Q: What does AM05 give for TiRh (space group P4/mmm) (ε_biax = +1% in the (001) plane)?
A: The density of states within about 0.2 eV of the Fermi level is 1.293 states/eV per atom and the mean Fermi velocity is 3.471 10⁵ m/s.

Q: What does rev-vdW-DF2 give for Ga2Sb4N3P3 (space group P3m1)?
A: The volume is 20.4 Å³/atom.

Task: estimate the PBEsol result for ordered MgSe0.125Te0.875 (space group Pmm2) (+3% uniaxial deformation along [010]).
Answer: mean electron mass 0.18 m_e

Q: What does BEEF-vdW give for Pt3AuAs8 (space group R-3)?
A: The density of states within about 0.4 eV of the Fermi level is 0.306 states/eV per atom.

Task: estimate the PBEsol result for Au3NbTe4 (space group P-43m).
Answer: volume 29.6 Å³/atom

Q: What does PBEsol give for Ta2FeZn (space group P4/mmm)?
A: The elastic Debye temperature is 335.9 K.

Q: What does PBEsol give for GaIn5P3Sb3 (space group Pmm2)?
A: The lattice constant a is 4.325 Å, the lattice constant b is 13.05 Å, the lattice constant c is 6.115 Å, the density is 5.303 g/cm³ and the mean distance to the nearest neighbour is 2.580 Å.

Task: estimate the HSE06 result for RaPtCl6 (space group R-3m).
Answer: lattice constant a 9.702 Å, lattice constant c 8.148 Å, density 4.754 g/cm³, mean distance to the nearest neighbour 2.440 Å, shortest distance from Pt to its first shell of neighbours 2.319 Å and longest distance from Pt to its first shell of neighbours 2.319 Å

Q: What does r2SCAN+rVV10 give for Ca2LiGa3Al4 (space group P-4m2) (lattice fixed to that of Ca2CuGa3Al4)?
A: The calculated band gap is 0.00 eV.

Task: estimate the LAK result for Ga3BN2P2 (space group P3m1).
Answer: energy of formation -0.36 eV/atom

Q: What does r²SCAN give for Sr3RuFe2O9 (space group P-3m1) (ε_biax = +0.5% in the (11-20) plane)?
A: The lattice constant a is 5.516 Å, the lattice constant c is 6.785 Å, the density is 5.778 g/cm³, the mean distance to the nearest neighbour is 2.101 Å, the shortest distance from Sr to its first shell of neighbours is 2.742 Å and the longest distance from Sr to its first shell of neighbours is 2.783 Å.

Q: What does rVV10 give for C18H12N2S2 (space group P-1) (at 2 GPa)?
A: The volume is 9.5 Å³/atom.

Task: estimate the LDA result for Rb2PbTe2 (space group Ibam) (remark: doubtful: it includes the strain energy of another functional's geometry).
Answer: energy of formation -0.70 eV/atom

Task: estimate the r²SCAN result for ZrCrAs (space group Pnma) (on the lattice of ZrCrP).
Answer: bulk modulus 192 GPa

Task: estimate the TM result for CdIn2GeAs4 (space group I-42m) (remark: doubtful: it includes the strain energy of another functional's geometry).
Answer: energy of formation -0.09 eV/atom

Q: What does LDA give for PdZnO2 (space group R-3m) (shear strain of +5.4% between the [1-100] and [0001] directions)?
A: The density of states within about 0.2 eV of the Fermi level is 0.687 states/eV per atom and the mean Fermi velocity is 3.706 10⁵ m/s.

Task: estimate the HLE17 result for SrPt2PbGe (space group P4/nmm).
Answer: density of states within about 0.2 eV of the Fermi level 0.467 states/eV per atom

Task: estimate the HSE06 result for Ba2SeH2 (space group I4/mmm) (-0.8% uniaxial deformation along [100]).
Answer: calculated band gap 2.95 eV

Q: What does PBEsol give for Pb2Al2O5 (space group Immm)?
A: The volume is 20.4 Å³/atom.

Q: What does GLLB-SC give for BeZn2Se2Te (space group P3m1) (ε_biax = +1.5% in the (10-10) plane)?
A: The mean electron mass is 0.14 m_e.

Task: estimate the r²SCAN result for Rh2CoBi (space group I4/mmm) (parallel magnetic moments).
Answer: density of states within about 0.4 eV of the Fermi level 0.391 states/eV per atom, spin polarisation near the Fermi level -0.35 % and largest spin moment on one atom 2.033 μB

Task: estimate the HSE06 result for LiZrRhSi (space group F-43m) (remark: without LO-TO splitting).
Answer: top optical phonon 433 cm-1

Task: estimate the MACE-MPA-0 (machine-learned potential) result for VMnFeSn (space group F-43m).
Answer: energy of formation -0.02 eV/atom

Experiment gives HfN (Fm-3m) a = 4.512 Å (cubic, 298 K, X-ray diffraction) and a density of 13.8 g/cm³.
Task: estimate the r²SCAN result for rock-salt hafnium mononitride (space group Fm-3m).
Answer: lattice constant a 4.525 Å, density 13.80 g/cm³ and mean distance to the nearest neighbour 2.263 Å

Q: What does rev-vdW-DF2 give for ordered GaTe0.25Se0.75 (space group Cm) (+0.8% uniaxial deformation along [010])?
A: The hole mass (harmonic mean over directions) is 0.166 m_e, the energy relative to the unstrained cell is 0.349 meV/atom and the uniaxial stress, positive in tension is 0.577 GPa.

Q: What does MACE-MPA-0 (machine-learned potential) give for Al2Se3 (space group I41md)?
A: The bulk modulus is 26 GPa.

Q: What does r²SCAN give for In2SnGeTe4 (space group P-1) (P2/m order)?
A: The density of states within about 0.4 eV of the Fermi level is 0.368 states/eV per atom.

Q: What does DD-r2SCANH give for strontium dioxide (SrO2) (space group Pnma) (ε_biax = +1.5% in the (010) plane)?
A: The calculated smallest direct gap is 6.693 eV.

Q: What does EAM (force field) give for Fe2CoPt2Ni3 (space group Pmmm) (at 16 GPa)?
A: The volume is 10.9 Å³/atom.

Task: estimate the r²SCAN result for alpha-dimagnesium tricarbide (at p = 12 GPa).
Answer: mean electron mass 0.45 m_e

Q: What does PBEsol+DMFT give for CoAlGe (space group I-4m2)?
A: The calculated band gap is 0.00 eV.

Q: What does HSE06 give for Mo5Ge3 (space group I4/mcm) (-1.5% uniaxial deformation along [001])?
A: The density of states within about 0.4 eV of the Fermi level is 0.483 states/eV per atom.